Crystal & Space group & Functional & Result \\
\hline
CaNiO$_{3}$ & Pnma & r²SCAN+U & volume 11.0 Å³ per atom \\
CsPt$_{5}$InTe$_{2}$ & P4/mmm & r²SCAN & density 11.83 g/cm³; energy above competing phases 49 meV/atom; cohesive energy 4.52 eV/atom; states at Fermi level 0.52 per eV per atom \\